DFT results

(10-10) FeNb<sub>3</sub>S<sub>6</sub> surface (P6<sub>3</sub>22), Nb<sub>2</sub>S<sub>4</sub> termination above FeNb<sub>2</sub>S<sub>4</sub> by r²SCAN -> electron work function 4.45 eV
YbPdIn2 (Cmcm), (010) surface, ending in Yb over 2 In by r²SCAN -> electron work function 3.21 eV
monoclinic Y2FeCoGe2C(100) slab (Cm), top layer a half-occupied layer of Y, then Ge and Co by r²SCAN -> electron work function 3.51 eV
Y3Pt2Si2 (Cmcm), (001) surface, ending in Y over Si by r²SCAN -> electron work function 3.10 eV
(01-11) Ni<sub>2</sub>Ga<sub>3</sub> surface (P-3m1), Ga termination above Ni by r²SCAN -> electron work function 4.50 eV
(001) alpha-titanium monoxide surface, a half-occupied layer of O termination above TiO by r²SCAN -> electron work function 3.32 eV [expt.: TiO (phase not stated): work function 4.7 eV (photoemission spectroscopy)]
(100) Sc<sub>2</sub>Mg<sub>2</sub>AgAu<sub>2</sub>Zn surface (P-4m2), ScMgAgAu termination above ScMgAuZn by r²SCAN -> electron work function 3.84 eV
(10-10) Sc<sub>2</sub>Pt<sub>4</sub>GaAl surface (P-3m1), a half-occupied layer of GaAl termination above ScPt<sub>2</sub> by r²SCAN -> electron work function 4.01 eV
(101) Nb<sub>3</sub>P surface (I-4), P termination above Nb by r²SCAN -> electron work function 4.19 eV
(100) TiAuIn surface (F-43m), TiIn termination above Au by r²SCAN -> electron work function 4.18 eV
(01-12) Pd<sub>3</sub>Se<sub>2</sub> surface (R32), a half-occupied layer of Pd termination above Pd and 2 Se by r²SCAN -> electron work function 5.03 eV
(103) Ca<sub>10</sub>Bi<sub>4</sub>O<sub>3</sub> surface (I4/mmm), a half-occupied layer of Ca termination above CaO by r2SCAN+rVV10 -> electron work function 2.62 eV
(31-2) NiV<sub>4</sub>S<sub>8</sub> surface (C2/m), S termination above S and 2 V by r²SCAN -> electron work function 5.55 eV
NiAs-type NiTe (P63/mmc), (10-11) surface, ending in half a plane of Ni over Te by r²SCAN -> electron work function 4.71 eV
YTi4N6 (Cmcm), (130) surface, ending in half a plane of YN over N by r²SCAN -> electron work function 2.88 eV
(110) Sn<sub>3</sub>BiAs<sub>4</sub> surface (Cmmm), a half-occupied layer of SnBi termination above 2 As by r2SCAN+rVV10 -> electron work function 4.22 eV
(103) TiV<sub>2</sub>C<sub>2</sub> surface (Immm), V termination above TiC<sub>2</sub> by r²SCAN -> electron work function 4.16 eV
(10-11) Y<sub>10</sub>IrAl<sub>3</sub> surface (P6<sub>3</sub>/mmc), a half-occupied layer of Y termination above Y and 2 Al by r²SCAN -> electron work function 3.13 eV
CaPd3P (Aea2), (111) surface, ending in Ca2Pd2 over Pd by r²SCAN -> electron work function 4.06 eV
(10-14) NdZnSn surface (P6<sub>3</sub>/mmc), Zn termination above Sn, Sn, Zn and 4 Nd by r²SCAN -> electron work function 3.93 eV
(001) ScCoGe surface (Pnma), Sc termination above Ge by r²SCAN -> electron work function 2.96 eV
(0001) YIr<sub>3</sub>B<sub>2</sub> surface (P6/mmm), YB<sub>2</sub> termination above 3 Ir by r²SCAN -> electron work function 2.80 eV
(11-20) skutterudite Co<sub>2</sub>Ge<sub>3</sub>S<sub>3</sub> surface (R-3), S termination above Ge by r²SCAN -> electron work function 4.82 eV
(10-11) V<sub>4</sub>Al<sub>23</sub> surface (P6<sub>3</sub>/mmc), 2 Al (out of 5 Al) termination above VAl<sub>2</sub> by r²SCAN -> electron work function 4.07 eV